First-principles data

DFT-r2SCAN run on rock salt SrSe finished: cohesive energy (E_c) = 4.54 eV per atom [experiment: cohesive energy = 191 kcal/mol (298 K)]
DFT-r2SCAN run on Ni2Mo3O8 (P6_3mc) finished: cohesive energy (E_c) = 5.58 eV per atom
RPA run on PtS (P42/mmc), on the r2SCAN structure finished: cohesive energy (E_c) = 4.59 eV per atom [experiment: cohesive energy = 921 kJ/mol (heats of formation)]
DFT-r2SCAN run on Fe4O5 (Cmcm) finished: cohesive energy (E_c) = 5.15 eV per atom
DFT-r2SCAN run on BaV2O6·H2O (P212121) finished: cohesive energy (E_c) = 5.39 eV per atom
DFT-r2SCAN run on perovskite LaScO3 finished: cohesive energy (E_c) = 7.12 eV per atom
r²SCAN+rVV10 run on Sc5Pb3 (P63/mcm) finished: cohesive energy (E_c) = 4.41 eV per atom
r²SCAN+rVV10 run on cubic perovskite BaTiO3 finished: cohesive energy (E_c) = 6.62 eV per atom
AFQMC run on cubic AlP, using the r²SCAN-relaxed structure finished: cohesive energy (E_c) = 4.32 eV per atom [experiment: cohesive energy = 198 kcal/mol (zincblende)]
r²SCAN+rVV10 run on Mg2Cu (Fddd) finished: cohesive energy (E_c) = 2.67 eV per atom
r²SCAN+rVV10 run on Rb2AgVS4 (Fddd) finished: cohesive energy (E_c) = 3.88 eV per atom
DFT-r2SCAN run on Pb3(B3O7)(NO3) (Pnma) finished: cohesive energy (E_c) = 5.25 eV per atom
DFT-r2SCAN run on alamosite (PbSiO3) finished: cohesive energy (E_c) = 5.57 eV per atom
DFT-r2SCAN run on cubic BaSnO3 finished: cohesive energy (E_c) = 5.23 eV per atom
r²SCAN+rVV10 run on demicheleite-(Br) (BiSBr) (Pnma) finished: cohesive energy (E_c) = 3.02 eV per atom
DFT-r2SCAN run on hemimorphite (Zn4Si2O7(OH)2·H2O) finished: cohesive energy (E_c) = 4.53 eV per atom